[HSE06 on r²SCAN geometries] non-crystalline InGaZnO4, Zn atom (bonded to 4 O; 3.24 Å from the defect) at interstitial H (charge -1; as a hydroxyl; nearest metals Zn at 2.4 Å, Zn at 2.4 Å, Zn at 2.5 Å, In at 2.7 Å and Ga at 2.8 Å) (remark: such values missed their lab check; a learned potential made the glass; metals trap two of the electrons, and in HSE06 such forms are almost never as stable as charge +1; includes a lasting rearrangement of the glass): zinc-67 quadrupolar coupling C_Q = 28.2 MHz